Crystal, Space group, System, Method, Remark, Result
VS₂, -, "two-dimensional structure, both in-plane lattice constants changed by +2%", SevenNet-l3i5+D3(BJ) (machine-learned potential), -, "energy relative to the unstrained structure 9.201 meV per atom; average in-plane stress σ_2D (+ tensile, − compressive) 2.511 N/m"
Au₂SrSnO₄, P-3m1, "+3.6% biaxial strain in (10-10), no Poisson relaxation", LDA, doubtful, energy relative to the unstrained structure 31.79 meV per atom
Ga₃AlSb₄, Cm, "+2.4% biaxial strain in (001), no Poisson relaxation", PBEsol, -, energy relative to the unstrained structure 11.52 meV per atom; average in-plane stress (σ_xx + σ_yy)/2 (tensile > 0) 2.619 GPa
MoWS4, C2/m, "+1% biaxial strain in the (100) plane, other dimensions held", MACE-MPA-0+D3(BJ) (machine-learned potential), -, energy relative to the unstrained structure 3.780 meV per atom; average in-plane stress (σ_xx + σ_yy)/2 (tensile > 0) 3.284 GPa
K₂HgAs, P6₃/mmc, (10-10)-plane biaxial strain: -1%, PET-MAD-S 1.6 (machine-learned potential), -, energy relative to the unstrained structure 0.422 meV per atom; average in-plane stress (σ_xx + σ_yy)/2 (tensile > 0) -0.187 GPa
TaW₆, I4/mmm, (001)-plane biaxial strain: +0.75%, EAM (force field), -, energy relative to the unstrained structure 2.792 meV per atom; average in-plane stress (σ_xx + σ_yy)/2 (tensile > 0) 3.688 GPa
Ba2LaCu3O7, Pmmm, +1% uniaxial strain along [001], PBEsol, -, energy relative to the unstrained structure 0.427 meV per atom
ZrTiO₄, Cmmm, "+1% biaxial strain in (001), no Poisson relaxation", PET-OMAD-S (machine-learned potential), -, energy relative to the unstrained structure 3.033 meV per atom; average in-plane stress (σ_xx + σ_yy)/2 (tensile > 0) 4.146 GPa
Pt₃TeSSe₄, -, "two-dimensional structure, -0.8% uniaxial strain along the shortest lattice vector", GFN1-xTB (tight binding), -, "energy relative to the unstrained structure 0.318 meV per atom; σ_2D (uniaxial, tensile positive) -0.313 N/m"
TiTaRuCu, F-43m, (001)-plane biaxial strain: -2.4%, PET-OMAD-S (machine-learned potential), -, energy relative to the unstrained structure -2.637 meV per atom; average in-plane stress (σ_xx + σ_yy)/2 (tensile > 0) 1.242 GPa
Ge₉Si, R3m, (0001)-plane biaxial strain: -1.5%, r2SCAN, -, energy relative to the unstrained structure 6.242 meV per atom; average in-plane stress (σ_xx + σ_yy)/2 (tensile > 0) -3.026 GPa
Au₄PbBi, F-43m, (001)-plane biaxial strain: +0.8%, PBE, doubtful, energy relative to the unstrained structure 0.181 meV per atom
ZrCo₆Ge₆, P6/mmm, applied [0001]–[1-100] shear of +4.5%, PET-OMAD-S (machine-learned potential), -, energy relative to the unstrained structure 6.340 meV per atom; shearing stress 3.522 GPa
WMoSeTe₃, P3m1, (0001)-plane biaxial strain: -2.4%, rev-vdW-DF2, -, energy relative to the unstrained structure 15.47 meV per atom; average in-plane stress (σ_xx + σ_yy)/2 (tensile > 0) -4.395 GPa
MgCdZn₈Se₁₀, P3m1, (10-10)-plane biaxial strain: +3%, PET-OMAD-S (machine-learned potential), -, energy relative to the unstrained structure 12.83 meV per atom; average in-plane stress (σ_xx + σ_yy)/2 (tensile > 0) 2.899 GPa
TaW₃Mo₃, Cm, (001)-plane biaxial strain: +0.5%, SevenNet-0 (machine-learned potential), -, energy relative to the unstrained structure 0.607 meV per atom; average in-plane stress (σ_xx + σ_yy)/2 (tensile > 0) 1.202 GPa
SnGe, Imm2, "[010] axis strained by +2%, remaining dimensions unchanged", MACE-MPA-0 (machine-learned potential), -, energy relative to the unstrained structure 2.326 meV per atom; σ_uniaxial (tensile > 0) 1.235 GPa
La2AgZnSb4, P-4m2, -2% biaxial strain in the (001) plane, PET-OMAD-S (machine-learned potential), -, energy relative to the unstrained structure 6.609 meV per atom; average in-plane stress (σ_xx + σ_yy)/2 (tensile > 0) -2.107 GPa
4H-BaRuO₃, -, "+3% biaxial strain in (0001), no Poisson relaxation", PBEsol, -, energy relative to the unstrained structure 20.31 meV per atom; average in-plane stress (σ_xx + σ_yy)/2 (tensile > 0) 7.780 GPa
SnSi₃C₂Ge₂, P3m1, (0001)-plane biaxial strain: -1%, PET-MAD-S 1.6 (machine-learned potential), -, energy relative to the unstrained structure 2.339 meV per atom; average in-plane stress (σ_xx + σ_yy)/2 (tensile > 0) -2.261 GPa
CsCu2Br3, Cmcm, -3.6% biaxial strain in the (001) plane, revPBE, -, energy relative to the unstrained structure 3.491 meV per atom; average in-plane stress (σ_xx + σ_yy)/2 (tensile > 0) -0.398 GPa
RuCo₂NiSi₈, R3m, (0001)-plane biaxial strain: +0.75%, PET-OMat-S (machine-learned potential), -, energy relative to the unstrained structure 0.807 meV per atom; average in-plane stress (σ_xx + σ_yy)/2 (tensile > 0) 1.229 GPa
MoAsF, R3m, [1-100] axis strained uniaxially by +2.25%, rVV10, -, energy relative to the unstrained structure 3.911 meV per atom; σ_uniaxial (tensile > 0) 3.415 GPa
TiO₂-B, -, (001)-plane biaxial strain: +1.6%, LDA, -, energy relative to the unstrained structure 7.224 meV per atom; average in-plane stress (σ_xx + σ_yy)/2 (tensile > 0) 6.100 GPa